Calculated properties

formula  system  functional  remark  frozen-atom removal energy (to take neutral HfF4 far away with every atom frozen) [eV]
rearranged form of bare monoclinic HfO2(001), then modified (O replaced by 2 F: 11.4 per nm²)  recoil ejection of HfF4 from the surface, kick along the outward normal to the group HfF4 as a whole with ligands that it shared with its neighbours, which has 2 Hf-O, 1 Hf-F and 4 F-Hf bonds to the surface and whose Hf lies 1.22 Å below the highest atom, 1.06 nm² cell at 0 K  r2SCAN+rVV10 on r2SCAN geometries  not checked against measurements  14.06